Simulation summary

| Compound | Space group | Case | Theory | Remark | Result |
|---|---|---|---|---|---|
| CaSi2 | R-3m | randomly placed Si vacancies, 6.1 per 100 lattice sites, or 9% of the Si sites | r2SCAN on PBEsol geometries | - | density of states at the Fermi level 0.27 states/(eV atom) |
| elemental ruthenium | P63/mmc | H atoms randomly occupying interstitial sites, N_defects/N_sites = 6.2/100 | r2SCAN on PBEsol geometries | - | density of states at the Fermi level 0.81 states/(eV atom) |
| cobalt monoaluminide | Pm-3m | suspended (110)-oriented film, 1 nm in thickness,, 5-layer slab | RPBE on rescaled PBEsol geometries | - | density of states at the Fermi level 0.672 states/(eV atom) |
| iridium | Fm-3m | free-standing wire, 1.69 nm across and running along [110],, 43-atom repeat unit | r²SCAN | - | density of states at the Fermi level 1.20 states/(eV atom) |
| titanium disilicide | Fddd | suspended (010)-oriented film, 0.62 nm in thickness,, ordered chlorine adatoms on the upper surface at 4.9 per nm², 9 atomic planes, both surfaces ending in silicon and cut 0.72 Å above the nearest underlying titanium plane, axes a, b, c in order of increasing length | PBEsol on rescaled r2SCAN geometries | - | density of states at the Fermi level (per atom of the conductor) 0.363 states/(eV atom) |
| Al3Sc | Pm-3m | randomly placed Al atoms on Sc sites, 2.9 per 100 lattice sites, or 12% of the Sc sites | r2SCAN on PBEsol geometries | - | density of states at the Fermi level 0.35 states/(eV atom) |
| PtAl | P213 | free-standing wire, 1.18 nm across and running along [111],, 64 atoms per unit cell, composition Al32Pt32 | RPBE on rescaled r2SCAN geometries | - | density of states at the Fermi level 0.431 states/(eV atom) |
| zirconium(III) nitride | Fm-3m | suspended (111)-oriented film, 1.19 nm in thickness,, 9 atomic planes, top and bottom surfaces terminated by zirconium | PBEsol on rescaled r2SCAN geometries | - | density of states at the Fermi level 0.642 states/(eV atom) |
| tantalum(III) nitride | Fm-3m | chlorine atoms randomly occupying nitrogen lattice sites, 12% of N sites, equivalent to 5.8 per 100 total lattice sites | LDA on PBEsol geometries | the perfect host distorts too; the lattice partly rebuilt itself on relaxing; a cell changed shape, which a film might not allow | density of states at the Fermi level 0.31 states/(eV atom) |
| cobalt disilicide | Fm-3m | suspended (111)-oriented film, 1.23 nm in thickness,, 12 atomic planes, both surfaces ending in Si 0.77 Å above the adjacent Co plane as cut, ordered F overlayer adsorbed on the upper surface at a coverage of 8.2 atoms nm⁻² | RPBE on rescaled r2SCAN geometries | - | density of states at the Fermi level (per atom of the conductor) 0.412 states/(eV atom) |
| dimolybdenum nitride | I41/amd | chlorine atoms randomly occupying nitrogen lattice sites, 9% of N sites, equivalent to 3.1 per 100 total lattice sites | LDA on PBEsol geometries | the perfect host distorts too; even the perfect host changes shape in PBEsol, so it may not keep this structure; not fully relaxed | density of states at the Fermi level 0.61 states/(eV atom) |
| HfN | Fm-3m | randomly placed C atoms on N sites, 12.0 per 100 lattice sites, or 24% of the N sites | GGA-PBEsol | - | density of states at the Fermi level 0.27 states/(eV atom) |
| ruthenium monoaluminide | Pm-3m | suspended (100)-oriented film, 0.75 nm in thickness,, 5 atomic planes, top and bottom surfaces terminated by aluminum | PBEsol + non-self-consistent spin-orbit coupling on rescaled r2SCAN geometries | - | density of states at the Fermi level 0.203 states/(eV atom) |
| trimolybdenum silicide | Pm-3n | suspended (100)-oriented film, 0.67 nm in thickness,, 5 atomic planes, Mo/Si termination top and bottom | PBEsol on rescaled r2SCAN geometries | - | density of states at the Fermi level 0.911 states/(eV atom) |
| trinickel silicide | Pm-3m | silicon atoms randomly occupying nickel lattice sites, 8% of Ni sites, equivalent to 5.8 per 100 total lattice sites | GGA-PBEsol | - | density of states at the Fermi level 0.62 states/(eV atom) |
| niobium monophosphide | I41md | free-standing wire, 0.78 nm across and running along [100],, 10 atoms per unit cell, composition Nb5P5 | r²SCAN | - | density of states at the Fermi level 0.455 states/(eV atom) |
| elemental rhodium | Fm-3m | suspended (111)-oriented film, 1.76 nm in thickness,, slab of 8 atomic layers, ordered O adlayer (8 atoms/nm²) on the top surface | r²SCAN | magnetic here, unlike the bulk, perhaps spuriously; functionals differ widely on its moments | density of states at the Fermi level (per atom of the conductor) 1.30 states/(eV atom) |
| vanadium disilicide | P6222 | randomly distributed V vacancies, 10% of V sites, equivalent to 3.2 per 100 total lattice sites | r2SCAN on PBEsol geometries | - | density of states at the Fermi level 0.39 states/(eV atom) |
| titanium(III) nitride | Fm-3m | silicon atoms randomly occupying titanium lattice sites, 12% of Ti sites, equivalent to 5.8 per 100 total lattice sites | r2SCAN on PBEsol geometries | - | density of states at the Fermi level 0.38 states/(eV atom) |
| platinum | Fm-3m | suspended (111)-oriented film, 2.26 nm in thickness,, 10-layer slab | GGA-PBEsol | - | density of states at the Fermi level 2.20 states/(eV atom) |
| TiSi in the amorphous state | - | melt-quench model | GGA-PBEsol | a learned potential made the glass | density of states at the Fermi level 0.65 states/(eV atom); energy above the Pnma crystal 0.269 eV/atom |
| ZrAl | Cmcm | zirconium atoms randomly occupying aluminum lattice sites, 12% of Al sites, equivalent to 6.2 per 100 total lattice sites | GGA-PBEsol | - | density of states at the Fermi level 0.74 states/(eV atom) |
| WC | P-6m2 | free-standing 2.98 nm thick (0001) film, 21 atomic layers, both faces W-terminated | RPBE on rescaled r2SCAN geometries | - | density of states at the Fermi level 0.180 states/(eV atom) |
| Ti36Al54C10 in the amorphous state | - | melt-quench model | r2SCAN on PBEsol geometries | some light atoms bonded to each other; a learned potential made the glass | density of states at the Fermi level 0.56 states/(eV atom) |